DFT results

crystal  symmetry  functional  result
Ga<sub>3</sub>La<sub>4</sub>Ge  Pmm2  r²SCAN  La-5d N(E<sub>F</sub>) per eV per La atom 0.78; La-4f N(E<sub>F</sub>) per eV per La atom 0.060; Ga-4s N(E<sub>F</sub>) per eV per Ga atom 0.012; Ga-4p N(E<sub>F</sub>) per eV per Ga atom 0.37; Ge-4s N(E<sub>F</sub>) per eV per Ge atom 0.008; Ge-4p N(E<sub>F</sub>) per eV per Ge atom 0.13
Au<sub>2</sub>LiF<sub>8</sub>  C2/m  r2SCAN+rVV10  energy above the hull (EAH) 50 meV/atom; E<sub>coh</sub> 2.99 eV/atom; mass per unit volume 6.62 g/cm3; energy of formation including the spin-orbit interaction -1.533 eV/atom
ZrHfCaBaO<sub>6</sub>  F-43m  r2SCAN + SOC  valence-band spin splitting Δ<sub>v</sub> 0.00 meV; conduction-band split-off energy 0.14 eV; magnitude of the conduction-band spin splitting 0.00 meV
OsYbO<sub>3</sub>  Cmcm  HSE06  computed smallest direct band-gap energy E<sub>g</sub>,dir 0.96 eV
Ga<sub>3</sub>ScY  Cmcm  r²SCAN  unscreened plasma energy of the conduction electrons 3.05 eV; minimum unscreened ħω_p over polarizations 2.09 eV; lowest plasmon energy ħω_pl 14.09 eV; LSPR quality factor −ε′/ε″ (λ = 633 nm) 0.11; solar absorptance at zero transmittance 48 %; daylight transmittance of a 10 nm film 33 %
Ca16Mg3Sn13  Amm2  r²SCAN  Ca-3d N(E<sub>F</sub>) per eV per Ca atom 0.22; Sn-5s N(E<sub>F</sub>) per eV per Sn atom 0.005; Sn-5p N(E<sub>F</sub>) per eV per Sn atom 0.49
Dy<sub>2</sub>OSeF<sub>2</sub>  P6<sub>3</sub>/m  r²SCAN  average volume of dysprosium atoms by Bader partitioning 13.7 Å3; average volume of oxygen atoms by Bader partitioning 11.8 Å3; average volume of selenium atoms by Bader partitioning 29.2 Å3; average volume of fluorine atoms by Bader partitioning 12.4 Å3
Ca<sub>4</sub>Ag<sub>3</sub>CsBr<sub>12</sub>  Im-3  r2SCAN+rVV10  volume per atom 30.7 Å^3/atom
AlZr4N3  P63/mmc  r²SCAN  mean ε2 over 800–2500 nm (interband only, no Drude term) 45
IrNiHf  P6<sub>3</sub>/mmc  r²SCAN  density of electronic states at ε<sub>F</sub> 0.54 per eV per atom
In<sub>2</sub>Ag<sub>2</sub>SeS<sub>3</sub>  C2  r2SCAN+rVV10  effective mass of conduction electrons along a direction inclined 16° to the reciprocal lattice vector a* 0.12 m0; m<sub>e</sub>*[010] 0.13 m0; electron mass 16° off the c-axis 0.14 m0
ScTaCo₂Sb₂  Pmn2₁, no. 31  r²SCAN  electric field gradient V<sub>zz</sub> at Sc 0.95 ×10²¹ V/m²; Sc quadrupolar asymmetry parameter η<sub>Q</sub> 0.30; Sc NQCC (absolute value) 5.04 MHz; highest Sc NQR frequency 1.07 MHz; electric field gradient V<sub>zz</sub> at Ta -3.01 ×10²¹ V/m²; Ta quadrupolar asymmetry parameter η<sub>Q</sub> 0.54